Calculated properties

ordered Hf₀.₅Zr₀.₅O₂ (space group Pc, no. 7), Ga_Hf-Ti_Hf complex, polar orthorhombic phase, Hf and Zr in alternate (001) planes, charge 0, spin 1/2, about C1 symmetry, nucleus: Ti with 7 O at 1.85 to 2.38 Å, part of the defect, 1.85 Å from the atom with the most spin / r²SCAN on HSE06 geometries (remark: a lower, rearranged state exists) / Voronoi atomic spin population ρ -0.030 electrons